Simulation summary

We ran DFT (r2SCAN) on NiSi in Pnma (structure type MnP, b < a < c, biaxial tension with ε_xx = ε_yy and σ_zz = 0, z ⊥ (001)) and found that its strain energy E_s at biaxial strain ε = 10% is 155.5 meV atom⁻¹, its strain energy E_s at biaxial strain ε = 11.2% is 181.5 meV atom⁻¹, its strain energy E_s at biaxial strain ε = 11.7% is 193.6 meV atom⁻¹, its strain energy E_s at biaxial strain ε = 12% is 200.9 meV atom⁻¹, its strain energy E_s at biaxial strain ε = 12.5% is 212.1 meV atom⁻¹ and its strain energy E_s at biaxial strain ε = 13% is 222.7 meV atom⁻¹.
When interstitial fluorine in amorphous indium gallium zinc oxide (In:Ga:Zn = 1:3:6) (site of a threefold-coordinated fluoride anion at charge -1, F–Zn distances of 2.00, 2.14 and 2.30 Å, Fermi energy at the conduction band edge, with respect to ½F2) is calculated with HSE06 (relaxed in HSE06) (remark: a learned potential made the glass; not checked against measurements; one site in one model), the ΔE_f (charge -1) is -3.57 eV.
When randomly placed interstitial N atoms in RuAl in Pm-3m (6.1 per 100 lattice sites) is calculated with LDA on PBEsol geometries, the N(E_F) is 0.75 states/(eV atom).
When the band of the O-H stretch of weakly hydrogen-bonded OH bonded to Si (the higher in wavenumber of 2 such; one mode per cell) at the reacting site after the step Hf-O-H* + ZrCl4 → Hf-O-ZrCl3* + HCl (earlier: HfCl4 binds at O-H and loses Cl as HCl, then H2O replaces the grafted group's Cl with OH, releasing HCl (three times)) on α-cristobalite SiO2(101) slab bearing 4.9 single silanols (≡Si-OH) per square nanometer of surface (cell area 1.6 nm²) is calculated with rev-vdW-DF2 (remark: such values missed their lab check in r2SCAN+rVV10; the product may have lower forms), the ω_harm is 3549 1/cm.
When V solute atom at an Ge lattice site, coherent TB on (111), in Ge in Fd-3m (defect charge of +1) is calculated with PBEsol on rescaled r2SCAN geometries (VASP) (remark: not checked against measurements; the charge may not stay on the guest), the segregation energy at the site closest to the fault plane (negative = bound) is 0.013 eV and the E_seg at the most stable site near the fault, negative for binding is -0.017 eV.
When a C atom (in C2H6In; bonded to 3 H and In; one of 2 alike) of the adsorbed product of the step InMe3 → InMe2* + Me* on clean Ru(0001) (θ = 0.99 nm⁻²) is calculated with RPBE ΔSCF on r2SCAN+rVV10 geometries (remark: not checked against measurements; the product may have lower forms), the ΔBE(C 1s) vs. C bonded to 3 H and In in InMe3(g) (adsorbate-free surface work function added) is -1.56 eV.
When the reaction Mg* + 2 F* + 2 SiCl4(g) → Mg vacancy + MgCl2(g) + 2 SiFCl3(g) at a top Mg atom (originally bonded to 5 F) on MgF2(110) surface (1.58 nm² surface cell) is calculated with HSE06-D3(BJ)//r2SCAN+rVV10 (remark: r2SCAN+rVV10 missed its lab check on which materials etch), the overall reaction energy, normalised to the number of atoms removed is 4.56 eV.
When boron incorporated on the aluminum sublattice in YAG (Al5Y3O12) in Ia-3d (24d site, coordinated by 4 O at 1.77 Å on average, elemental reservoirs) is calculated with hybrid DFT (HSE06) (remark: not checked against measurements), the formation energy for E_F in the middle of the band gap is 2.31 eV, the energetically most favorable charge state, Fermi level halfway between VBM and CBM is 0.00 e, the E_f(q = +2, E_F = E_VBM) is 0.49 eV, the E_f(q = +1, E_F = E_VBM) is 1.30 eV and the E_f(q = 0, E_F = E_VBM) is 2.31 eV.
When Si on As's site next to a vacancy of As in zinc-blende GaAs in F-43m (charge 0, atom: Ga with 1 Si at 2.34 Å and 2 As at 2.42 Å, 2.3 Å from the defect) is calculated with r2SCAN ΔSCF (remark: such values missed their lab check, which had only other elements; one k-point can split like atoms by about 0.3 eV), the Ga 2p core-electron binding energy shift (ΔCEBE) relative to the pristine lattice is -0.02 eV, the initial-state component of the gallium 2p XPS chemical shift, referenced to the defect-free host is 0.14 eV and the screening contribution to the Ga 2p binding-energy shift with respect to the pristine crystal is -0.16 eV.
When SiH2Cl2 on clean CoSi2(111) with a Si-Co-Si trilayer termination (coverage 0.91 per nm², reacted: split into SiH2Cl (on Co and Si) and Cl (on Co and Si), 1 Si-Cl bond opened) is calculated with rev-vdW-DF2 (remark: not checked against measurements; other products may be lower), the E_ads for reactive adsorption from the gas phase (negative if exothermic) is -1.11 eV.
When a defect pair of carbon incorporated on the nitrogen sublattice and phosphorus incorporated on the silicon sublattice in β-Si3N4 (defect charge 0, N site with CN = 3, host d(N–Si) = 1.73–1.74 Å) is calculated with DFT (r2SCAN), the QTAIM charge of a single N atom 3.7 Å away from the defect centre is -2.31 e.
We ran LAK on r2SCAN geometries on an O atom (bonded to 4 In; 2.68 Å from the defect) at an O vacancy (charge 0; the missing O was bonded to 3 In and 1 Zn; nearest metals In at 1.5 Å, Zn at 1.8 Å, In at 2.3 Å, In at 2.9 Å and Zn at 3.3 Å) in amorphous oxide with a metal composition of In:Ga:Zn = 5:1:6 (remark: such values missed their lab check; a learned potential made the glass) and found that its electric quadrupole coupling constant C_Q of the O-17 nucleus is 2.24 MHz.
We ran PBEsol on r2SCAN geometries on cadmium interstitial in methylated silica glass (SiCOH) with two methyls per three silicon atoms (in charge state 0, mean value across supercells) (remark: not checked against measurements; the glass is a bond-switching model) and found that its ΔE‡ for 10 Å migration from the lowest-energy site is 0.47 eV.
We ran PBE0-D3(BJ)//ωB97X-D3(BJ) on the gas-phase dissociative ionization e⁻ + RuEt(CO) → RuEt⁺ (rearranged) + CO + 2 e⁻ (remark: not checked against measurements) and found that its minimum energy thermochemically required for the reaction at 0 K is 9.15 eV.
When Si-O hydrolysis aided by H2NCH2CH2NH2 (aqueous, SiO2 modeled as the cluster SiF3-OSiH3) (with 3 extra explicit water molecules and 1 M etchant, via an associative route) is calculated with ωB97M-V/C-PCM//B3LYP-D4 (remark: this method missed its lab check; no saddle was found, so a constrained structure stands in for it; in ωB97M-V/SMD it lies below a neighboring minimum, so is no barrier from that side), the activation free energy ΔG‡ from the isolated reactants to TS1 at 25 °C (H transfer with formation of the Si-O bond) is 29.1 kJ/mol.
When the Kr + Pb system (two neutral atoms in free space) (different orbitals for different spins, lowest state found) is calculated with scalar-relativistic CCSD(T) (remark: unlike r2SCAN's), the N↑ − N↓ at 0.6 Å separation is 2.
We ran PBE0-D3(BJ)//ωB97X-D3(BJ) on the gas-phase dissociative ionization e⁻ + MoO2Cl2(OMe2) → MoO2Cl(OMe2)⁺ + Cl + 2 e⁻ (remark: not checked against measurements) and found that its minimum energy thermochemically required for the reaction at 0 K is 10.67 eV.
We ran DFT (r2SCAN) on an O atom (bonded to 2 In and 1 Zn; 3.57 Å from the defect) at an O vacancy holding two H (charge +2; as one H on metal and a hydroxyl; the missing O was bonded to 1 In and 2 Ga; nearest metals Ga at 1.7 Å, In at 2.2 Å, Ga at 2.5 Å, Zn at 3.0 Å and Ga at 3.5 Å) in amorphous InGaZnO4 of low density (5.53 g/cm³) (remark: not checked against measurements; a learned potential made the glass; without the cell's charged background, about 0.2 eV higher per unit of positive charge; with the core hole its sign may differ) and found that its O 1s binding energy shift without final-state effects, relative to the O average in the defect-free film is -0.17 eV and its initial-state oxygen 1s core-electron binding energy minus that of the same atom without the defect is -0.01 eV.
When an O atom (bonded to 2 In and 1 Ga; to 3 In and 1 Ga without the defect; 2.48 Å from the defect) at an O vacancy (charge +2; the missing O was bonded to 4 In; nearest metals In at 2.0 Å, In at 2.2 Å, In at 2.3 Å, In at 3.0 Å and Ga at 3.2 Å) in amorphous InGaO_x (In/Ga = 3/1) is calculated with DFT (r2SCAN) (remark: such values missed their lab check; a learned potential made the glass), the electric quadrupole coupling constant C_Q of the O-17 nucleus is 3.92 MHz and the EFG asymmetry parameter η is 0.33.
We ran HSE06-D3(BJ)//r2SCAN+rVV10 on the reaction PH3 → PH2* + H* (opening one of the surface's Si-Si bonds) on H-terminated Si(110) (one H per top-layer Si atom) (1.25 nm² supercell) (remark: r2SCAN+rVV10 missed its lab check on barriers) and found that its energy barrier with respect to the adsorbed state is 1.80 eV and its E_TS relative to the separated reactants is 1.59 eV.
We ran rev-vdW-DF2 with HSE06 band edges on Cd on In's site in bixbyite In2O3 in Ia-3 (on the 24d site with 6 O neighbours at a mean 2.19 Å, with the pure elements as reservoirs) (remark: a lower state may be missing; not checked against measurements) and found that its formation energy for E_F in the middle of the band gap is 2.98 eV and its energetically most favorable charge state, Fermi level halfway between VBM and CBM is -1 e.
When an O atom (bonded to 2 In and 2 Zn at 1.98 to 2.25 Å) in amorphous In-Zn oxide (In:Zn = 1:3) (defect-free, quenched sample 1) is calculated with DFT (r2SCAN) (remark: such values missed their lab check; a learned potential made the glass), the electric quadrupole coupling constant C_Q of the O-17 nucleus is 1.79 MHz and the EFG asymmetry parameter η is 0.57.
When a freestanding ZrO2 membrane with (110) faces and 7 cation layers, derived from the tetragonal P42/nmc polymorph (orientation given in the axes of a 3.6 × 3.6 × 5.2 Å cell, both faces clean) is calculated with r2SCAN+rVV10 (remark: not checked against measurements; it may have no barrier to the lower form; only metastable), the average cation Bader charge in cation layer 1 from the surface (averaged over both surfaces) is 2.61 e, the average cation Bader charge in cation layer 2 from the surface (averaged over both surfaces) is 2.68 e, the average cation Bader charge in cation layer 3 from the surface (averaged over both surfaces) is 2.68 e and the average cation Bader charge in cation layer 4 from the surface (averaged over both surfaces) is 2.68 e.
We ran transition-state theory on optB88-vdW//r2SCAN+rVV10 on the reaction MeSO3H → O3SMe* + H* (by O-H scission; MeSO3H = methanesulfonic acid) on clean Mo(110) (cell footprint 1.12 nm², gas pressure set to 10 Pa) (remark: r2SCAN+rVV10 missed its lab check on sticking probabilities; a lower, reacted state exists; an upper limit; no saddle was found) and found that its log10(r_net / s⁻¹) per site at 150 °C, competing reactions neglected is 4.4, its log10(r_net / s⁻¹) per site at 250 °C, competing reactions neglected is 4.4, its log10(r_net / s⁻¹) per site at 350 °C, competing reactions neglected is 4.3 and its log10(r_net / s⁻¹) per site at 450 °C, competing reactions neglected is 4.3.